Simulation summary

According to PBEsol, trigonal InGeAlTe<sub>3</sub> (P3m1, trigonal) (remark: doubtful: two programs disagree under PBEsol) has a Drude plasma energy (mean over directions) of 2.941 eV and a Drude plasma energy (in the basal plane) of 2.756 eV.

At the HSE06 level, orthorhombic Rb<sub>2</sub>AuBr (Cmcm, orthorhombic) shows a volume of 40.7 Å³/atom.

At the r²SCAN+D3(BJ) level, orthorhombic SrAgAsO<sub>4</sub> (Cmcm, orthorhombic) (in the unit cell of CaAgAsO<sub>4</sub>) shows a calculated band gap of 1.92 eV.

According to HSE03, hexagonal HfZr<sub>2</sub> (P6/mmm, hexagonal) (under biaxial strain of -1% in the (0001) plane) has a density of states within about 0.2 eV of the Fermi level of 0.566 states/eV per atom, a mean Fermi velocity of 3.803 10⁵ m/s, an energy relative to the unstrained cell of 3.461 meV/atom and a mean in-plane stress, positive in tension of -2.524 GPa.

At the PET-OMat-S (machine-learned potential) level, monoclinic GaAl<sub>3</sub>N<sub>3</sub>As (Pm, monoclinic) (+1.6% axial strain in the [100] direction) shows a volume of 13.5 Å³/atom.

At the HSE06 level, orthorhombic Ta<sub>3</sub>V<sub>2</sub>W (Cmmm, orthorhombic) (in the unit cell of Ta<sub>3</sub>Nb<sub>2</sub>W) shows a density of states within about 0.2 eV of the Fermi level of 1.047 states/eV per atom.

According to PET-OMat-S (machine-learned potential), tetragonal CoPdNi<sub>2</sub> (P4/mmm, tetragonal) has an elastic constant C44 of 115.6 GPa, a Poisson's ratio (Hill average) of 0.287, a longitudinal speed of sound in a polycrystal of 5.386 km/s, a transverse speed of sound in a polycrystal of 2.945 km/s and an elastic Debye temperature of 426.5 K.

According to r2SCAN, Rb2HgF6 (Fm-3m) (remark: doubtful: a missing or small moment may come from starting with too little spin, or none) has a density of states within about 0.2 eV of the Fermi level of 0.982 states/eV per atom.

At the r2SCAN level, trigonal Mg<sub>5</sub>ZnS<sub>2</sub>Te<sub>4</sub> (P3m1, trigonal) shows an energy of formation of -1.12 eV/atom.

According to r2SCAN, cubic Ba<sub>2</sub>MnTeO<sub>6</sub> (Fm-3m, cubic) (remark: not the ground state) has a lowest optical phonon at the zone centre (negative if imaginary) of 116.1 cm⁻¹.

According to PBEsol, tetragonal Ca<sub>2</sub>AgInSe<sub>4</sub> (I-42m, tetragonal) (remark: doubtful) has a hole mass (harmonic mean over directions) of 3.981 m_e.

According to BEEF-vdW, tetragonal RuSn<sub>2</sub> (I4/mcm, tetragonal) has a calculated band gap of 0.00 eV.